Computed values

At the PBEsol (partly with r2SCAN force constants) + T-matrix and Boltzmann transport level, Te_C in 4H-silicon carbide (4H polytype, quasi-cubic (k) C site, neutral, averaged over directions) (remark: the same calculation in r2SCAN missed its lab check; from a small supercell, whose images affect the defect strongly) shows a threshold defect concentration (10% decrease in lattice thermal conductivity κ_lat, 300 K) of 1.1e+18 per cm³ and a threshold defect concentration (50% decrease in lattice thermal conductivity κ_lat, 300 K) of 2.7e+19 per cm³.